[DFT-HSE06] monoclinic ordered Ga0.5Al0.5As in #8: computed band gap = 1.55 eV
[DFT-PBEsol] tetragonal Ti2Mo2CN in #119: density of states within about 0.2 eV of the Fermi level = 0.795 states/eV per atom
[DFT (LDA)] Al2AsP in P-4m2: lattice constant a = 3.915 Å, lattice constant c = 5.532 Å
[DFT-r2SCAN] rhombohedral ordered AlAs0.75Sb0.25 in #160, neutral Al monovacancy (VAl) (site 3 of 4), 32-atom cell: net spin moment of the cell = 1.074 μB, largest spin moment on one atom = 0.233 μB
[DFT-PBEsol] tetragonal BaSr2Ti3O9 in #123, neutral interstitial O (O_i), 30-atom cell: largest shift of a host atom = 0.493 Å
[RPBE] PdNi3Si4 in Pm: density of states within about 0.4 eV of the Fermi level = 0.282 states/eV per atom
[DFT-PBE] tetragonal Li2MnCoAs2 (0 0 1) surface in #115, 12.5 Å film (remark: doubtful): surface energy = 0.33 J/m2
[PBE+D3(BJ)] orthorhombic ordered W0.5Mo0.5Se2 in #59, nanosheet, 1 layer: electron affinity = 3.66 eV
[DFT-PBEsol] orthorhombic Pb2O3 in #63: lattice constant a = 3.342 Å, lattice constant b = 11.07 Å, lattice constant c = 8.157 Å, density = 10.17 g/cm³, mean distance to the nearest neighbour = 2.238 Å, shortest distance between two atoms = 2.204 Å; vs experimental value: Pb2O3 (monoclinic, P21/c): density = 10.05 g/cm³
[DFT-PBEsol] triclinic AlInGa4P3As3 in #1: volume = 22.2 Å³/atom
[HSE06@PBE] Pt4O4SeS3 in P3m1: computed band gap = 1.10 eV
[MACE-MPA-0 (machine-learned potential)] orthorhombic CoNi2Cu in #25: volume = 11.2 Å³/atom